* AgBa2PF2 (space group #194): r²SCAN density 5.41 g/cm³, energy above competing phases 31 meV/atom, cohesive energy 4.52 eV/atom
* K3Cu3As2 (space group #166): r²SCAN density 3.89 g/cm³, energy above competing phases -18 meV/atom, cohesive energy 2.89 eV/atom
* SnClF (space group #19): r²SCAN+rVV10 density 4.55 g/cm³, cohesive energy 3.73 eV/atom
* ThTi2O6 (space group C2/m): r²SCAN+rVV10 density 6.12 g/cm³, energy above competing phases 10 meV/atom, cohesive energy 7.37 eV/atom [experiment: density 6.08 g/cm³ (synthetic, solid-state reaction at 1610 C, X-ray diffraction)]
* Na4WO5 (space group #2): r²SCAN+U density 4.97 g/cm³, energy above competing phases -136 meV/atom
* Li2Ge4O9 (space group Pca21): r²SCAN density 4.34 g/cm³, energy above competing phases 17 meV/atom, cohesive energy 4.88 eV/atom
* LiRhSn4 (space group #140): r²SCAN density 7.73 g/cm³, energy above competing phases -9 meV/atom, cohesive energy 3.67 eV/atom, states at Fermi level 0.21 per eV per atom
* NaZrMnH6 (space group P63mc): r²SCAN density 4.21 g/cm³, energy above competing phases 27 meV/atom, cohesive energy 2.98 eV/atom
* AgFeSe2 (space group #115): r²SCAN density 5.56 g/cm³, cohesive energy 3.44 eV/atom
* Na3NiGe3 (space group #63): r²SCAN+rVV10 density 3.73 g/cm³, energy above competing phases 41 meV/atom, cohesive energy 3.10 eV/atom, states at Fermi level 0.22 per eV per atom
* Ag3PO4 (space group Pmn21): r²SCAN+rVV10 density 6.45 g/cm³, cohesive energy 4.29 eV/atom [experiment: Ag3PO4 (cubic, P-43n): density 6.37 g/cm³ (298 K)]
* LaCuSi (space group P-6m2): r²SCAN+rVV10 density 6.02 g/cm³, energy above competing phases 12 meV/atom, cohesive energy 5.05 eV/atom, states at Fermi level 0.50 per eV per atom
* CsPbI3 (space group #63): r²SCAN+rVV10 density 5.33 g/cm³, energy above competing phases 14 meV/atom, cohesive energy 2.83 eV/atom
* Zr2Hg (space group #139): PBEsol density 9.77 g/cm³, states at Fermi level 1.13 per eV per atom
* AlTi4N5 (space group #129): r²SCAN density 5.17 g/cm³, energy above competing phases 63 meV/atom, cohesive energy 6.44 eV/atom, states at Fermi level 0.31 per eV per atom
* Cs3Sn2Br9 (space group #186): r²SCAN+rVV10 density 4.42 g/cm³, energy above competing phases 31 meV/atom, cohesive energy 3.01 eV/atom